trigonal HfMoC (P3m1), Vac_Hf[0] center, 27-atom supercell
functional: LDA
remark: doubtful: the average over energy may be far from the value at the Fermi level itself, and can even change the other way
density of states within about 0.4 eV of the Fermi energy: 0.641 states/eV per atom